Calculated properties

r2SCAN predicts that In0.61Mg0.24Ga0.08W0.07O1.485 glass (remark: a learned potential made the glass) has a static dielectric constant of 16.503. r2SCAN gives SiBOxNy glass (Si:B = 60:40, O:N = 41:59) (remark: a learned potential made the glass) a static dielectric constant of 5.732.